Compound	Space group	Case	Theory	Remark	γ$_{surf}$ [J/m²]
GaNbO4	C2/m	(100) surface, 17.9 Å film	RPBE	doubtful: it includes the strain energy of another functional's geometry	0.95